Computed values

## SiC in P6$_{3}$mc, H_i at the (0001) single Shockley SF (3,1), 4H polytype, Zhdanov notation read toward the Si face, charge state +1, relative to its most stable bulk site on the lower-energy side of the polar fault
PBEsol on rescaled r2SCAN geometries (VASP) results
remark: not checked against measurements; a relaxation didn't converge; uncertain by about 0.005 eV from the potential step across the fault
relative defect energy ΔE at a site neighbouring 1 C, 2.3 Å from the fault mid-plane on the anion-face side: 0.014 eV